First-principles data

crystal	case	theory	remark	result
amorphous indium zinc oxide with an atomic In:Zn ratio of 1:2	O atom (bonded to 2 In and 2 Zn; 2.88 Å from the defect) at an O vacancy (charge 0; the missing O was bonded to 3 In and 2 Zn; nearest metals Zn at 1.6 Å, In at 1.9 Å, In at 2.4 Å, Zn at 2.4 Å and In at 2.7 Å)	HSE06 on r2SCAN geometries	such values missed their lab check; a learned potential made the glass; includes a lasting rearrangement of the glass	¹⁷O quadrupole coupling C_Q (eQV_zz/h) 3.54 MHz
amorphous indium gallium oxide with an atomic In:Ga ratio of 1:1	O atom (bonded to 1 In and 2 Ga; 3.46 Å from the defect) at an O vacancy (charge 0; the missing O was bonded to 3 Ga; nearest metals Ga at 1.5 Å, Ga at 1.6 Å, Ga at 2.4 Å, In at 3.4 Å and Ga at 3.4 Å)	DFT (r2SCAN)	such values missed their lab check; a learned potential made the glass	¹⁷O quadrupole coupling C_Q (eQV_zz/h) 5.55 MHz; quadrupolar asymmetry parameter ηQ 0.66
amorphous In-Ga oxide (In:Ga = 2:1)	O atom (bonded to 1 In and 2 Ga; 3.13 Å from the defect) at interstitial H (charge -1; as H on metal; nearest metals In at 1.9 Å, In at 2.3 Å, Ga at 3.0 Å, Ga at 3.1 Å and In at 3.2 Å)	DFT (r2SCAN)	such values missed their lab check; a learned potential made the glass; usually not the lowest form at this charge	¹⁷O quadrupole coupling C_Q (eQV_zz/h) 5.24 MHz; quadrupolar asymmetry parameter ηQ 0.69
amorphous gallium zinc oxide with an atomic Ga:Zn ratio of 5:1	O atom (bonded to 2 Ga and 1 Zn at 1.83 to 1.96 Å), undefected host, quenched structure no. 5	LAK on r2SCAN geometries	such values missed their lab check; a learned potential made the glass	¹⁷O quadrupole coupling C_Q (eQV_zz/h) 5.29 MHz
amorphous In-Ga oxide (In:Ga = 1:2)	O atom (of a hydroxyl; neighbours Ga at 1.83 Å (which has 4 O), In at 2.19 Å (6 O); H at 0.974 Å; 0.97 Å from the defect) at interstitial H (charge -1; as a hydroxyl; nearest metals Ga at 2.5 Å, In at 2.7 Å, Ga at 2.8 Å, Ga at 3.0 Å and In at 3.1 Å)	LAK on r2SCAN geometries	such values missed their lab check; a learned potential made the glass; metals trap two of the electrons, and in HSE06 such forms are almost never as stable as charge +1; the sign means little, as η is near 1	¹⁷O quadrupole coupling C_Q (eQV_zz/h) -6.81 MHz; quadrupolar asymmetry parameter ηQ 0.82
a-InGaZnO (In:Ga:Zn = 1:3:2)	O atom (bonded to 1 Ga and 3 Zn; 2.73 Å from the defect) at an O vacancy holding two H (charge +2; as one H on metal and a hydroxyl; the missing O was bonded to 1 Ga and 3 Zn; nearest metals Zn at 1.8 Å, Zn at 1.9 Å, Ga at 2.2 Å, Zn at 2.9 Å and Ga at 3.3 Å)	LAK on r2SCAN geometries	such values missed their lab check; a learned potential made the glass	¹⁷O quadrupole coupling C_Q (eQV_zz/h) 2.91 MHz
amorphous In-Ga-Zn oxide (In:Ga:Zn = 2:1:1)	O atom (bonded to 1 Ga and 2 Zn; to 1 Ga and 3 Zn without the defect; 3.34 Å from the defect) at an O vacancy (charge +2; the missing O was bonded to 1 In, 2 Ga and 1 Zn; nearest metals Ga at 2.1 Å, Ga at 2.3 Å, In at 2.7 Å, Ga at 3.0 Å and Zn at 3.0 Å)	LAK on r2SCAN geometries	such values missed their lab check; a learned potential made the glass; includes a lasting rearrangement of the glass	¹⁷O quadrupole coupling C_Q (eQV_zz/h) 5.12 MHz
amorphous gallium zinc oxide with an atomic Ga:Zn ratio of 2:1	O atom (bonded to 2 Ga; to 2 Ga and 1 Zn without the defect; 1.60 Å from the defect) at interstitial H (charge +1; as a hydroxyl; nearest metals Ga at 2.3 Å, Ga at 2.5 Å, Ga at 2.5 Å, Ga at 2.7 Å and Zn at 2.8 Å)	LAK on r2SCAN geometries	such values missed their lab check; a learned potential made the glass; includes a lasting rearrangement of the glass; the sign means little, as η is near 1	¹⁷O quadrupole coupling C_Q (eQV_zz/h) 3.46 MHz